DFT results

Q: What does HSE give for Cr1 Gd1 Sc22 Se24 Te12 (space group Pm, No. 6)?
A: The calculated band gap is 1.20 eV.